We ran r2SCAN-D4//ωB97X-D3(BJ) on ion-pair production in the gas phase (e + TiCl4(OH2) → H2O⁺ + TiCl4⁻ + e) (remark: not checked against measurements) and found that its thermochemical threshold energy at 0 K is 10.24 eV.

We ran ωB97M-V/C-PCM//B3LYP-D4 on the Zr(OH)3-OZr(OH)3 + HF2⁻ + NH4⁺ reaction (aqueous, Zr-O cleavage, ZrO2 cluster model) (reactants plus 3 explicit H2O, preformed etchant complex conc. 1 M, incoming group attaches to the metal first) (remark: this method missed its lab check; rough, as its top isn't a saddle; the metal has fewer neighbors than in many solids, so may react far more easily than its film; the metal may hold too few waters; ωB97M-V's barriers on metals are below measured ones; forms with a further bridge, which can be much lower, were left out) and found that its Gibbs energy barrier at 25 °C (largest rise from the reactants or any minimum reached first) is 71.1 kJ/mol and its log10 of the Eyring rate per bond in s⁻¹ (25 °C, 1 mol/L of preassociated etchant) is 0.3.

We ran HSE06 ΔSCF on r2SCAN geometries on Bi on Al's site in sapphire (Al2O3) (charge 0, atom: Bi with 6 O at 2.14 to 2.34 Å, part of the defect) (remark: such values missed their lab check, which had only other elements; the frozen core may make Bi's shifts too large) and found that its core-level Bi 4f binding-energy shift (relative to Bi on Al's site at charge +2) is -2.53 eV.

We ran PBE0-D3(BJ) on gaseous BMe2(OEt) and found that its dipole moment is 1.32 D, its HOMO energy is -8.06 eV, its calculated HOMO-LUMO gap is 7.84 eV, its zero-point energy is 390.0 kJ/mol, its standard entropy at 298 K is 375 J/(mol K) and its harmonic wavenumber of the strongest infrared band is 1373 cm-1.

We ran HSE06 ΔSCF on r2SCAN+rVV10 geometries on a Cl atom (in ClMoO2; bonded to Mo) of the adsorbed product of the step N-H* + MoO2Cl2 → N-MoO2Cl* + HCl on dimerized Si(100) (2×1) fully covered by NH2/H pairs, one per dimer, with the NH2 groups in line along one side of the row (surface coverage 0.85 nm⁻²) (remark: its lab check passed, but had no case like this; the product may have lower forms; less sure, as electrons probably drifted into a level that the hole pulls down) and found that its core-level Cl 2p3/2 binding energy (from the vacuum level of the adsorbate-free surface, calibrated to one measured line) is 203.75 eV.

We ran r2SCAN+rVV10//rev-vdW-DF2 on NH2(ads) → NH(ads) + H(ads) on the Mo(111) surface (remark: not checked against measurements) and found that its reaction energy (each species adsorbed separately) is -0.28 eV.

When a Ga atom (neighbours O at 1.84, 1.84 and 1.89 Å; H at 1.97 Å; nearest metal Ga at 2.85 Å; 1.79 Å from the defect) at an O vacancy holding one H (charge 0; as H on metal; the missing O was bonded to 3 Ga; nearest metals Ga at 1.8 Å, Ga at 1.8 Å, Ga at 2.0 Å, Ga at 3.5 Å and Zn at 3.5 Å) in amorphous In-Ga-Zn-O (In:Ga:Zn = 1:3:2) is calculated with r2SCAN (remark: not checked against measurements; a learned potential made the glass; it may ionize in a larger cell; this method's Ga and In couplings were 30 to 70% too small in two measured radicals; the isotropic part lacks core polarization; this form is never the stable one in HSE06), the isotropic ⁶⁹Ga hyperfine coupling is 653 MHz, the principal ⁶⁹Ga hyperfine value (smallest in size) is 621 MHz, the principal ⁶⁹Ga hyperfine value (middle in size) is 627 MHz and the principal ⁶⁹Ga hyperfine value (largest in size) is 711 MHz.

We ran HSE06 on r2SCAN+rVV10 geometries on a substrate-free ZrO2 film 7 cation layers thick, cut parallel to the (110) plane of the cubic Fm-3m crystal (unpassivated, symmetry enforced) (remark: not checked against measurements; keeps its phase only while its symmetry is held; the k-mesh can miss a band edge) and found that its ionisation energy (mean of both faces) is 5.79 eV, its electron affinity (mean of both faces) is 1.35 eV and its calculated band gap (counting any surface states) is 4.44 eV.

When Ta on Zn's site in zinc-blende ZnSe in F-43m is calculated with HSE06, the emission width at 300 K (electron capture at charge +2) is 0.30 eV.

When the gas-phase reaction MoO2Cl2(C2H4) → MoO2Cl2 + C2H4 is calculated with PBE0-D3(BJ) (remark: this method missed its lab check; a ligand is only loosely held), the bond dissociation enthalpy at 298 K is 11.4 kJ/mol and the reaction entropy at 298 K and 1 bar is 115 J/(mol K).

We ran LAK on r2SCAN geometries on an O atom (bonded to 1 Ga and 3 Zn; 2.89 Å from the defect) at an O vacancy holding one H (charge +1; as H on metal; the missing O was bonded to 4 Zn; nearest metals Zn at 1.8 Å, Zn at 2.0 Å, Zn at 2.5 Å, Zn at 3.0 Å and Ga at 3.0 Å) in Ga-Zn-O in the amorphous phase (Ga:Zn at. ratio 1:2) (remark: such values missed their lab check; a learned potential made the glass) and found that its quadrupole coupling C_Q of ¹⁷O is 1.89 MHz.

When amorphous In-Ga-Zn-O (In:Ga:Zn = 2:2:1) (defect-free, melt-quenched sample 2) is calculated with r2SCAN ΔSCF (remark: such values missed their lab check; a learned potential made the glass), the change in the mean binding-energy difference O 1s less In 3d (relative to crystalline In2O3) is 0.11 eV, the change in the mean binding-energy difference O 1s less Ga 2p (relative to crystalline β-Ga2O3) is -0.29 eV and the change in the mean binding-energy difference O 1s less Zn 2p (relative to crystalline ZnO) is -0.22 eV.

When CH3C(C)CHC(C)CH2* dissociation into CH3C(C)CH* and CH2CC* on Ru(10-15) is calculated with harmonic transition-state theory on RPBE//rev-vdW-DF2, the log10 of the forward rate constant in s⁻¹ (200 °C) is 2.5, the log10 of the forward rate constant in s⁻¹ (300 °C) is 4.5, the log10 of the forward rate constant in s⁻¹ (400 °C) is 5.9 and the log10 of the backward rate constant in s⁻¹ (300 °C, per site at unit coverages) is 3.4.

We ran scalar-relativistic r2SCAN on an isolated pair of neutral Na and Co atoms (lowest electronic state found, spin-unrestricted) and found that its expectation value of S² (0.15 Å apart) is 0.00, its expectation value of S² (0.2 Å apart) is 0.00, its expectation value of S² (0.25 Å apart) is 0.00, its expectation value of S² (0.3 Å apart) is 0.53, its expectation value of S² (0.35 Å apart) is 0.00 and its expectation value of S² (0.4 Å apart) is 0.00.

When a B-site vacancy paired with a N-site vacancy (V_B–V_N) in BN in F-43m, cubic (charge +1, spin 1/2, about Cs symmetry, nucleus: N with 3 B at 1.52 Å, with the most spin) is calculated with r2SCAN on HSE06 geometries (remark: in a test radical the isotropic part was over 25% off the all-electron value), the isotropic ¹⁴N hyperfine coupling a is 66.7 MHz and the axial ¹⁴N hyperfine coupling b (A∥ = a + 2b) is 31.7 MHz.

We ran rev-vdW-DF2 on CH3N(CH)CHCN(CH2)CH3(ads) → CH3N(C)CHCN(CH2)CH3(ads) + H(ads) on the Co(0001) surface (remark: this method missed its lab check) and found that its activation barrier from the adsorbed reactant is 0.54 eV.

When a neutral Rb atom interacting with a neutral Sb atom in vacuum (lowest state identified, spin-unrestricted SCF) is calculated with scalar-relativistic r2SCAN, the expectation value of S² (2.2 Å apart) is 0.00, the expectation value of S² (2.4 Å apart) is 2.01, the expectation value of S² (2.6 Å apart) is 2.01, the expectation value of S² (2.8 Å apart) is 2.01 and the expectation value of S² (3 Å apart) is 2.01.

When aniline adsorbed on bare WC(0001), ending in W (0.88 nm² of surface per supercell) is calculated with r2SCAN+rVV10, the shortest distance from the molecule's C to the surface's W is 2.21 Å, the shortest distance from the molecule's N to the surface's W is 2.29 Å, the elongation of the molecule's most stretched C-C bond on adsorption is 5 % and the net Bader charge of the adsorbed molecule is -1.01 e.

We ran HSE06 on r2SCAN+rVV10 geometries on vacancy-compensated Ca-doped Pca2₁ HfO2, Ca on 3.12% of cation sites and vacancies on 1.56% of O sites (Hf31CaO63 SQS (one configuration), (111) film strained biaxially by -3%, collective polarization reversal, o-t-o path) (remark: not checked against measurements; the tetragonal structure is no minimum here, so the path may pass by others) and found that its switching barrier is 32.5 meV per formula unit.

We ran HSE06 on r2SCAN geometries on an O atom (bonded to 2 In, 1 Ga and 1 Zn; 3.53 Å from the defect) at an O vacancy (charge +2; the missing O was bonded to 4 In; nearest metals In at 2.1 Å, In at 2.4 Å, In at 2.5 Å, In at 2.6 Å and Zn at 3.7 Å) in amorphous In-Ga-Zn-O (In:Ga:Zn = 5:1:3) (remark: such values missed their lab check; a learned potential made the glass) and found that its quadrupole coupling C_Q of ¹⁷O is 2.43 MHz.

We ran PBEsol on CaZn5 in P6/mmm (remark: not checked against measurements) and found that its squared Drude plasma energy (along a) is 35.1 eV² and its squared Drude plasma energy (along c) is 45.7 eV².

When GaN (P63mc) with Se on 2.08% of the N sites (9.2×10²⁰ cm⁻³) (periodic array of neutral dopants, at the undoped r2SCAN lattice, no spin-orbit coupling) is calculated with TASK on r2SCAN geometries (remark: not checked against measurements), the shift of the valence band edge on doping (aligned at the host's cores) is -0.016 eV, the spectral weight kept by the valence band edge is 98 %, the share of the valence band edge on Se is 2.0 %, the shift of the conduction band edge on doping (aligned at the host's cores) is -0.038 eV, the spectral weight kept by the conduction band edge is 97 % and the share of the conduction band edge on Se is 0.6 %.

We ran RPBE//rev-vdW-DF2 on IrH(PF3) adsorbed on Si-terminated IrSi(011) (axes b < a < c) (remark: the same calculation in rev-vdW-DF2 missed its lab check) and found that its formation energy (against Ir(s), HF(g), PH3(g) and H2(g)) is -2.26 eV.

We ran HSE06+rVV10 on r2SCAN+rVV10 geometries on one In atom on free-standing monolayer 1H-MoSe2 with two Se vacancies, one in each face and as close as they can be (where it lands, in a periodic sheet of 79 atoms) and found that its highest filled level relative to the vacuum (on the atom's side) is -5.26 eV and its lowest empty level relative to the vacuum (on the atom's side) is -4.15 eV.

We ran B2GP-PLYP-D3(BJ)//ωB97X-D3(BJ) on gaseous Nb(OEt)3 (name: triethoxoniobium) (remark: not checked against measurements) and found that its vertical ionization energy is 5.52 eV and its adiabatic ionization energy is 5.43 eV.

We ran rev-vdW-DF2//r2SCAN+rVV10 on the reaction MoO2Cl2 → MoO2Cl* + Cl* on OH-covered wurtzite CoO(0001) (5.7 bridging OH/nm²) as a model for the native oxide on Co (1.40 nm² of surface per supercell) (remark: not checked against measurements; other bonds change too; this method nearly closes the oxide's gap) and found that its reaction energy (from the separated reactants to the adsorbed products) is -2.73 eV.

We ran PBEsol on Ag substituting for Al at the Σ3 (112)[1-10] symmetric tilt grain boundary in NiAl with the CsCl structure (one segregated atom for every 0.80 nm² of boundary) (remark: not checked against measurements) and found that its Rice-Wang change in the work of separation per solute atom (negative if embrittling) (solute at its most stable site on either fracture surface) is -0.33 eV.

We ran optB88-vdW//PBE0-D3(BJ) on the gas-phase reaction Ni(tmeda)Cl2 → Ni(CH3N(CH2)CH2CH2N(CH3)CH3)Cl + HCl (tmeda: tetramethylethylenediamine) (remark: not checked against measurements; a ground state's spin is unsure) and found that its reaction enthalpy at 298 K is 199.8 kJ/mol.

We ran harmonic transition-state theory on RPBE//rev-vdW-DF2 on the CHCCHCC* fragmentation step giving CHCC* + CHC* on a CoAl(110) slab with an Al/Co mixed termination and found that its log10 of the forward rate constant in s⁻¹ (200 °C) is -4.5, its log10 of the forward rate constant in s⁻¹ (300 °C) is -1.4, its log10 of the forward rate constant in s⁻¹ (400 °C) is 0.8 and its log10 of the backward rate constant in s⁻¹ (300 °C, per site at unit coverages) is 6.5.

When the gas-phase dissociative ionization e⁻ + Si(OH)2(OEt)2 → Si(OH)(OEt)2 + OH⁺ + 2 e⁻ is calculated with r2SCAN-D4//ωB97X-D3(BJ) (remark: not checked against measurements), the thermochemical threshold energy at 0 K is 18.62 eV.

We ran transition-state theory on rev-vdW-DF2//r2SCAN+rVV10 on the reaction SiH4(g) + H* → SiH3* + H2(g) (exchange with a surface group; the molecule's H atom bonds to the surface group's H atom, and the rest of the molecule stays on the surface) at a surface N adatom on H-covered 2×2 AlN(0001) with adsorbed N adatoms (slab model with a 1.00 nm² lateral cell) (remark: not checked against measurements) and found that its log10 of the rate of crossing the barrier in s⁻¹ (from the gas at 1 Torr, per free site, 1100 °C) is -5.6, its log10 of the rate of crossing the barrier in s⁻¹ (from the gas at 1 Torr, per free site, 1350 °C) is -4.2 and its log10 of the rate of crossing the barrier in s⁻¹ (from the gas at 1 Torr, per free site, 1600 °C) is -3.1.

When the gas-phase dissociation La(vinyl)Cl2 → La(vinyl)Cl + Cl is calculated with ωB97M-V//ωB97X-D3(BJ) (remark: not checked against measurements), the bond dissociation energy at 0 K is 5.44 eV.